Task: estimate the r2SCAN+rVV10 result for indium gallium tin oxide glass (Ga/(In+Ga+Sn) = 0.26, Sn/(In+Ga+Sn) = 0.13) (remark: a learned potential made the glass).
Answer: 300 K min. thermal conductivity (Cahill-Pohl) 0.94 W m-1 K-1, high-temperature amorphous limit of thermal conductivity (Cahill–Pohl) 1.1 W m-1 K-1, longitudinal elastic wave speed 5.15 km/s and shear wave speed 2.60 km/s

Q: What does r2SCAN+rVV10 give for Al0.74Y0.15Ti0.11O1.55 glass (remark: a learned potential made the glass)?
A: The harmonic heat capacity at 100 K is 0.211 J/g·K, the harmonic heat capacity at 150 K is 0.361 J/g·K, the harmonic heat capacity at 200 K is 0.491 J/g·K, the harmonic heat capacity at 250 K is 0.595 J/g·K, the harmonic heat capacity at room temperature is 0.676 J/g·K and the harmonic heat capacity at 400 K is 0.786 J/g·K.

Task: estimate the DFT-r2SCAN result for non-crystalline Co0.71P0.17Nb0.12 (remark: a learned potential made the glass).
Answer: mass density 8.29 g/cc

Q: What does r2SCAN+rVV10 give for Al0.38Zr0.35Si0.27O1.81 glass (remark: a learned potential made the glass; this method failed its lab check; its conductivities tend to be low)?
A: The Allen-Feldman thermal conductivity at room temperature is 0.945 W m-1 K-1 and the thermal diffusivity (300 K) is 0.418 mm²/s.

Q: What does r2SCAN+rVV10 give for Si0.51B0.39P0.1O1.85 glass (remark: a learned potential made the glass)?
A: The ε∞ is 2.15 and the static relative permittivity is 3.73.

Task: estimate the r2SCAN+rVV10 result for Se0.91As0.09 glass (remark: a learned potential made the glass; this method failed its lab check; its conductivities tend to be low).
Answer: Allen-Feldman thermal conductivity at 600 K 0.131 W m-1 K-1

Q: What does DFT-HSE06 give for Si0.49La0.46Ti0.05O1.77 glass (remark: a learned potential made the glass)?
A: The calculated energy gap including band tails is 5.206 eV.

Task: estimate the DFT-HSE06 result for interstitial Li in amorphous Si3N4 (mean over sites) (remark: this method failed its lab check in oxides; a learned potential made the glass; the carrier often lies away from the defect).
Answer: (0/+) charge transition level above the VBM 2.90 eV and (0/+) charge transition level below the CBM 1.31 eV